DFT results

tetragonal InO [P41212] by PBEsol -> mean electron effective mass 0.62 electron masses